derived from perturbation theory for the dielectric response (r2SCAN) gives PdP4S5 (No. 11) a largest principal refractive index of 2.61 and a mean Born charge of Pd of -0.67 e.
r2SCAN+rVV10 predicts that AgMo6S8 (R-3) has a formation energy of -0.75 eV per atom.
r2SCAN gives MoAlSi (No. 153) a volume of 14.2 Å³ per atom.
r2SCAN+rVV10 predicts that BaCaSn (No. 62) (gap: own, wavelength: 589, thickness: 500) has a birefringence at 589 nm of 0.793.
r2SCAN+rVV10 predicts that Cd7Te6Br2 (P-4m2) has a volume of 33.9 Å³ per atom.
r2SCAN+rVV10 predicts that Cs3CoCl6 (No. 225) has a density of 3.53 g/cm³, an energy above competing phases of 47 meV/atom and a cohesive energy of 3.30 eV/atom.
r2SCAN+rVV10 gives BaAuSb2 (No. 129) a magnetic moment of 0.00 μB per atom.
PBEsol gives NiSiTe (F-43m) a magnetic moment of 0.00 μB per atom.